Calculated properties

Calculations on monoclinic gadolinium orthoniobate(010) surface (11.0 Å slab) with HISS yield a magnetic moment per atom of 1.2 Bohr magnetons per atom. With HSE06, we obtain for tetragonal potassium pentafluoromanganate(III) (K<sub>2</sub>MnF<sub>5</sub>) in P4/mmm (remark: not the ground state) a magnetic moment per atom of 0.5 Bohr magnetons per atom. With HSE06, we obtain for the (001) surface of gamma-MnO2 in C2/m (19.6 Å film) (remark: not the ground state) a magnetic moment per atom of 1.0 Bohr magnetons per atom. With r2SCAN, we obtain for CaCoTeO5 in C2/c a magnetic moment per atom of 0.4 Bohr magnetons per atom. With rVV10, we obtain for cubic Mg-Fe-Ir compound MgFeIr<sub>2</sub>(110) surface in Fm-3m (8.5 Å slab) a magnetic moment per atom of 0.9 Bohr magnetons per atom. With rVV10, we obtain for an atomically thin sheet of monoclinic manganese nickel sulfide MnNi<sub>2</sub>S<sub>6</sub> in C2/m (layer number N = 1) a magnetic moment per atom of 0.3 Bohr magnetons per atom. Calculations on cubic nickel nitride Ni<sub>8</sub>N(111) surface in Fm-3m (12.3 Å slab) with r²SCAN+rVV10 yield a magnetic moment per atom of 0.5 Bohr magnetons per atom. Calculations on tetragonal Fe-Pd-Au compound FePd<sub>2</sub>Au in P4/mmm with r2SCAN (remark: doubtful: it relaxed to a cell whose proportions differ from the given one's by over 8%) yield a magnetic moment per atom of 1.0 Bohr magnetons per atom. Calculations on hexagonal nickel dichloride (NiCl<sub>2</sub>) in P6<sub>3</sub>mc with r²SCAN+rVV10+SOC yield a magnetic moment per atom of 0.7 Bohr magnetons per atom. Calculations on the (010) surface of KMnF4 in P21/c (11.5 Å film) with PBEsol yield a magnetic moment per atom of 0.7 Bohr magnetons per atom. With PBEsol+U+SOC, we obtain for a slab cut parallel to the (001) plane of Ba-Sr-Zn compound Ba<sub>2</sub>Sr<sub>2</sub>Zn (roughly 13 angstroms thick, using the ordered phase's crystallographic axes, outermost strontium atoms replaced by europium) a magnetic moment per atom of 3.0 Bohr magnetons per atom. With r2SCAN, we obtain for the (100) face of orthorhombic trimanganese silicide (Mn<sub>3</sub>Si) in Pmmn (8.2 Å slab) a magnetic moment per atom of 1.8 Bohr magnetons per atom.